When AsGa₂InSb₂ (Imm2, No. 44) is calculated with GGA-PBE (remark: doubtful: it includes the strain energy of another functional's geometry), the formation energy is -0.15 eV per atom. When PdFePt3Ni3 (P-4m2) is calculated with MACE-MPA-0 (machine-learned potential), the formation energy is -0.12 eV per atom. When ordered InAs₀.₅P₀.₅ (P4̄m2, No. 115) is calculated with SevenNet-l3i5 (machine-learned potential), the formation energy is -0.24 eV per atom. When B₂MgO₆Zr (R3̄, No. 148) is calculated with r2SCAN meta-GGA (remark: doubtful: it includes the strain energy of another functional's geometry), the formation energy is -3.08 eV per atom. We ran MACE-MPA-0 (machine-learned potential) on FePd₆Pt (P4/mmm, No. 123) and found that its formation energy is -0.08 eV per atom. As measured, CaSi2 (R-3m) has a formation enthalpy of -151 kJ/mol, or -0.5217 eV/atom. When CaSi₂ (Fm3̄m, No. 225) is calculated with r2SCAN meta-GGA, the formation energy is 0.55 eV per atom. We ran PET-OMAD-S (machine-learned potential) on GeSb₂SnTe₅ (R3m, No. 160) (remark: doubtful: it includes the strain energy of another functional's geometry) and found that its formation energy is -0.14 eV per atom. We ran GGA-PBE on InNd₂Ni₂ (P4/mbm, No. 127) and found that its formation energy is -0.44 eV per atom. We ran PET-OMat-S (machine-learned potential) on Pd2NiSi6 (P-3m1) (remark: doubtful: it relaxed to a cell whose proportions differ from the given one's by over 8%) and found that its formation energy is -0.25 eV per atom. When BaCaO₆Ti₂ (Pmm2, No. 25) is calculated with GGA-PBEsol, the formation energy is -3.21 eV per atom. When PbCu2S2 (I4/mmm) is calculated with r2SCAN meta-GGA, the formation energy is -0.35 eV per atom. When LuMn₂Sb₂ (P3̄m1, No. 164) is calculated with PET-OMat-S (machine-learned potential), the formation energy is -0.18 eV per atom. When B₂C₂CuLi (Imm2, No. 44) is calculated with GGA-PBE (remark: doubtful: it includes the strain energy of another functional's geometry), the formation energy is -0.09 eV per atom. When Ga5Al3N8 (P3m1) is calculated with PET-OMat-S (machine-learned potential), the formation energy is -0.87 eV per atom. We ran GGA-PBEsol on BrClIKPb (Pmmm, No. 47) and found that its formation energy is -1.26 eV per atom. When Al₅AsNP₃ (Imm2, No. 44) is calculated with PET-OMat-S (machine-learned potential), the formation energy is -0.60 eV per atom. We ran PET-OMat-S (machine-learned potential) on AlAsIn₄N₄ (Imm2, No. 44) and found that its formation energy is -0.14 eV per atom. We ran PET-OMat-S (machine-learned potential) on FeMnNiPt (Cmmm, No. 65) and found that its formation energy is -0.14 eV per atom. When Be₄NaO₇V (P6₃mc, No. 186) is calculated with PBE+U, the formation energy is -2.77 eV per atom. We ran rSCAN on Hf₄S₅Se₂Te (Cm, No. 8) (remark: doubtful: it includes the strain energy of another functional's geometry) and found that its formation energy is -1.63 eV per atom. When CaCu₅ (P6/mmm, No. 191) is calculated with r2SCAN meta-GGA, the formation energy is -0.11 eV per atom. We ran PET-OMat-S (machine-learned potential) on HfN₂V (P4/mmm, No. 123) (remark: not the ground state) and found that its formation energy is -1.38 eV per atom. When ordered Mg₀.₂₅Zn₀.₇₅O (P3m1, No. 156) is calculated with GGA-PBEsol, the formation energy is -1.77 eV per atom. We ran PBE+D3(BJ) on GaInSeTe (R3m, No. 160) and found that its formation energy is -0.39 eV per atom. When C₆Nb₂Si₃Ta (P3m1, No. 156) is calculated with GGA-PBEsol, the formation energy is -0.01 eV per atom. When ordered Ta₀.₅Nb₀.₅N (P6̄, No. 174) is calculated with LAK (remark: doubtful: it includes the strain energy of another functional's geometry), the formation energy is -1.27 eV per atom. We ran GGA-PBEsol on VRu2NiSi4 (Pm) and found that its formation energy is -0.53 eV per atom. We ran r2SCAN meta-GGA on SnTe₆TiW (Cm, No. 8) (remark: doubtful: it includes the strain energy of another functional's geometry) and found that its formation energy is -0.28 eV per atom. When Co₆Ge₂Si (P6̄, No. 174) is calculated with GGA-PBEsol, the formation energy is -0.22 eV per atom. We ran PW91 on Hf6CoNi3Si6 (Cm) (remark: doubtful: it includes the strain energy of another functional's geometry) and found that its formation energy is -0.84 eV per atom. We ran GGA-PBEsol on Al₂C₂Hf₃Ti (P6̄m2, No. 187) and found that its formation energy is -0.73 eV per atom. We ran WC on Bi₂O₆RuSc (R3, No. 146) (remark: doubtful: it includes the strain energy of another functional's geometry) and found that its formation energy is -1.67 eV per atom.